Compound	Case	Theory	Remark	Result
Si(100)-(2×1), with one Br on each dimer atom	one impact of a neutral 50 eV Ar atom, incident at 75° from the normal, on a line that passes 1.68 Å from Br 2.1 Å above the top and 0.29 Å from Br 2.1 Å above the top, slab at 0 K, depths below the host's highest atom, negative above it	r2SCAN molecular dynamics	one trajectory, not a mean	projectile depth in the 25.9 fs snapshot -4.53 Å; projectile depth in the 30.2 fs snapshot -4.37 Å; projectile depth in the 55.7 fs snapshot -3.87 Å; projectile depth in the 81.5 fs snapshot -3.95 Å; projectile depth in the 84.2 fs snapshot -4.01 Å; projectile depth in the 99.1 fs snapshot -4.63 Å
chlorinated monoclinic HfO2(-111), with 2.3 terminal Cl and 6.9 bridging Cl per nm²	one impact of a neutral 25 eV Ar atom, incident along the normal, aimed at a point 0.1 Å from the highest Hf atom, on a line that passes 0.10 Å from Hf at the top and 1.27 Å from O 1.5 Å below the top, slab at 0 K, depths below the host's highest atom, negative above it	r2SCAN molecular dynamics	one trajectory, not a mean	projectile depth in the 36.7 fs snapshot -1.54 Å; projectile depth in the 48.8 fs snapshot -2.06 Å; projectile depth in the 58.9 fs snapshot -2.68 Å; projectile depth in the 68.7 fs snapshot -3.31 Å; projectile depth in the 88.2 fs snapshot -4.57 Å; projectile depth in the 98 fs snapshot -5.20 Å
uncovered MgO(100) substrate	one impact of a neutral 35 eV Ar atom, incident along the normal, on a line that passes 1.09 Å from O at the top and 1.11 Å from Mg at the top, slab at 0 K, depths below the host's highest atom, negative above it	r2SCAN molecular dynamics	one trajectory, not a mean	projectile depth in the 0.7 fs snapshot -3.91 Å; projectile depth in the 5.5 fs snapshot -3.28 Å; projectile depth in the 10.4 fs snapshot -2.65 Å; projectile depth in the 15.2 fs snapshot -2.02 Å; projectile depth in the 20.3 fs snapshot -1.39 Å; projectile depth in the 24.6 fs snapshot -0.96 Å
bare (100) face of W	one impact of a neutral 15 eV He atom, target at 0 K, bombarded at normal incidence, line of incidence 0.81 Å from W in the surface plane and 1.67 Å from W 1.5 Å beneath it, depth zero at the highest host atom, negative on the vacuum side	r2SCAN molecular dynamics	one trajectory, not a mean	projectile depth in the 0.5 fs snapshot -3.42 Å; projectile depth in the 2.9 fs snapshot -2.77 Å; projectile depth in the 5.3 fs snapshot -2.12 Å; projectile depth in the 7.8 fs snapshot -1.47 Å; projectile depth in the 10.6 fs snapshot -0.85 Å; projectile depth in the 11.1 fs snapshot -0.77 Å
amorphous SiO2 with 1.4 free OH per nm²	one impact of a neutral 25 eV Ar atom, incident along the normal, aimed at a point 0.1 Å from the middle of the widest gap between the top atoms, on a line that passes 0.78 Å from O 3.4 Å below the top and 1.48 Å from Si 3.7 Å below the top, slab at 0 K, depths below the host's highest atom, negative above it	r2SCAN molecular dynamics	one trajectory, not a mean; a learned potential made the glass	projectile depth in the 34.4 fs snapshot 2.60 Å; projectile depth in the 47.3 fs snapshot 3.12 Å; projectile depth in the 137.3 fs snapshot 2.67 Å; projectile depth in the 183.8 fs snapshot 0.98 Å; projectile depth in the 213.8 fs snapshot -0.19 Å; projectile depth in the 258.8 fs snapshot -1.98 Å
amorphous Si₃N₄ bearing fluorine and NH in a rearranged geometry	one impact of a neutral 50 eV Ar atom, incident along the normal, on a line that passes 1.77 Å from H 0.7 Å above the top and 1.30 Å from N at the top, slab at 0 K, depths below the host's highest atom, negative above it	r2SCAN molecular dynamics	one trajectory, not a mean; a learned potential made the glass	projectile depth in the 0.8 fs snapshot -3.12 Å; projectile depth in the 5 fs snapshot -2.47 Å; projectile depth in the 9.2 fs snapshot -1.82 Å; projectile depth in the 13.5 fs snapshot -1.17 Å; projectile depth in the 18.2 fs snapshot -0.53 Å; projectile depth in the 23.7 fs snapshot 0.08 Å
bare Pt(111)	one impact of a neutral 4 eV Xe atom, incident at 45° from the normal, on a line that passes 1.63 Å from Pt at the top and 1.95 Å from Pt at the top, slab at 0 K, depths below the host's highest atom, negative above it	r2SCAN molecular dynamics	one trajectory, not a mean	projectile depth in the 1.3 fs snapshot -4.42 Å; projectile depth in the 27.2 fs snapshot -3.97 Å; projectile depth in the 53.7 fs snapshot -3.50 Å; projectile depth in the 80.1 fs snapshot -3.04 Å; projectile depth in the 107 fs snapshot -2.58 Å; projectile depth in the 135.9 fs snapshot -2.17 Å
free sheet of graphene	one impact of a neutral 35 eV Ar atom, incidence: normal, impact parameters: 1.10 Å and 1.11 Å (two first-layer C atoms), slab temperature: 0 K, depth origin: topmost host atom, positive downward	r2SCAN molecular dynamics	one trajectory, not a mean	projectile depth in the 62.1 fs snapshot -0.95 Å; projectile depth in the 86.9 fs snapshot -1.55 Å; projectile depth in the 110.3 fs snapshot -2.15 Å
bare (110) face of Mo	one impact of a neutral 5 eV Cl atom, launched straight down at a 0 K slab, toward a spot 0.1 Å from the highest Mo atom, on a line 0.10 Å from a top Mo and 1.47 Å from another Mo 2.1 Å below the top, depths counted down from the highest host atom, negative values lying above it	r2SCAN molecular dynamics	one trajectory, not a mean	projectile depth in the 1.3 fs snapshot -3.52 Å; projectile depth in the 11.2 fs snapshot -2.89 Å; projectile depth in the 20.5 fs snapshot -2.26 Å; projectile depth in the 31.4 fs snapshot -1.68 Å; projectile depth in the 37.1 fs snapshot -1.71 Å; projectile depth in the 53.1 fs snapshot -2.32 Å
MoS₂ monolayer	one impact of a neutral 25 eV Ar atom, incident along the normal, aimed at a point 0.1 Å from the highest Mo atom, on a line that passes 1.77 Å from S at the top and 1.80 Å from S at the top, slab at 0 K, depths below the host's highest atom, negative above it	r2SCAN molecular dynamics	one trajectory, not a mean	projectile depth in the 1.2 fs snapshot -3.27 Å; projectile depth in the 7.1 fs snapshot -2.62 Å; projectile depth in the 13.1 fs snapshot -1.97 Å; projectile depth in the 19.4 fs snapshot -1.33 Å; projectile depth in the 27 fs snapshot -0.70 Å; projectile depth in the 38.4 fs snapshot -0.18 Å
bare Ru(0001)	one impact of a neutral 25 eV F atom, incident along the normal, aimed at a point 0.1 Å from the highest Ru atom, on a line that passes 0.10 Å from Ru at the top and 1.48 Å from Ru 2.0 Å below the top, slab at 0 K, depths below the host's highest atom, negative above it	r2SCAN molecular dynamics	one trajectory, not a mean	projectile depth in the 25.4 fs snapshot -2.44 Å